When the (10-10) Pt5Ni surface in P-62m (4.1 Å film) is calculated with HSE06 hybrid DFT, the net magnetic moment is 0.78 μB per atom.
When a (110)-oriented film of RhPt2Al3 (about 8 Å thick, with Ru for the outermost Al) is calculated with r2SCAN meta-GGA, the net magnetic moment is 0.54 μB per atom.
When the (110) surface of CrIr in P4/mmm (13.1 Å film) is calculated with TASK (remark: doubtful: the cells may be in different spin or electronic states, so their differences needn't come from the stated change), the net magnetic moment is 1.53 μB per atom.
We ran r²SCAN+D3(BJ)-ATM on the (101) Cu2ZrF8 surface in I422 (14.1 Å film) and found that its net magnetic moment is 0.18 μB per atom.
We ran HSE06 hybrid DFT on the (100) surface of U2Pt2In in P4/mbm (7.7 Å film) (remark: not the ground state) and found that its net magnetic moment is 1.07 μB per atom.
When the (101) surface of TiCo5Al4 in P4/mmm (5.6 Å film) is calculated with DFT (PBEsol), the net magnetic moment is 0.24 μB per atom.
When the (110) VGeO4 surface in I41md (8.9 Å film) is calculated with WC, the net magnetic moment is 0.17 μB per atom.
We ran HSE06 hybrid DFT on the (10-10) surface of ZrCrGe in P-62m (5.8 Å film) and found that its net magnetic moment is 1.08 μB per atom.
We ran DFT (PBEsol) on the (001) Fe6CoPd5 surface in Immm (16.8 Å film) and found that its net magnetic moment is 1.72 μB per atom.
When the (100) GdCuOSe surface in P4/nmm (7.8 Å film) is calculated with DFT (PBEsol), the net magnetic moment is 1.75 μB per atom.
We ran r²SCAN+SOC on the (100) dittmarite-type KH2MnPO5 surface (8.5 Å film) (remark: not the ground state) and found that its net magnetic moment is 0.50 μB per atom.
When TaTiFe in Imma is calculated with r2SCAN meta-GGA, the net magnetic moment is 0.36 μB per atom.
When the (001) RuFeIr3 surface in C2/m (10.2 Å film) is calculated with r2SCAN meta-GGA (remark: doubtful), the net magnetic moment is 0.36 μB per atom.
We ran DFT (PBEsol) on FeCoPd2 in I4/mmm and found that its net magnetic moment is 1.38 μB per atom.
We ran r2SCAN meta-GGA on a (0001)-oriented film of Fe2Co3 (about 8 Å thick ({111} on the underlying cubic axes), with Ni for the outermost Co) and found that its net magnetic moment is 2.08 μB per atom.
When CoPt3CuNi3 in C2 is calculated with DFT (PBEsol) (remark: doubtful: it relaxed to a cell whose proportions differ from the given one's by over 8%), the net magnetic moment is 0.57 μB per atom.
When the (110) MnFe2PdNi2 surface in P4mm (5.5 Å film) is calculated with HSE06 hybrid DFT, the net magnetic moment is 2.06 μB per atom.
We ran PBEsol+U on BaSrUCoO6 in F-43m and found that its net magnetic moment is 0.30 μB per atom.
When a (110)-oriented film of Cs2TlMnCl6 (about 8 Å thick (on the ordered crystal's own axes)) is calculated with PBEsol+U, the net magnetic moment is 0.40 μB per atom.
When the (010) LiAg3Ru2O6 surface in C2/m (4.4 Å film) is calculated with r²SCAN+rVV10, the net magnetic moment is 0.17 μB per atom.
When LiBa2RuO6 in Fm-3m is calculated with HSE06 hybrid DFT, the net magnetic moment is 0.10 μB per atom.
We ran r²SCAN+rVV10 on Cs2RbCrF6 in Fm-3m and found that its net magnetic moment is 0.30 μB per atom.
When Fe2PtPdGaSi in P4mm is calculated with r2SCAN meta-GGA, the net magnetic moment is 0.82 μB per atom.
When the (0001) surface of AmCl3 in P63/m (6.2 Å film) is calculated with r2SCAN meta-GGA, the net magnetic moment is 1.50 μB per atom.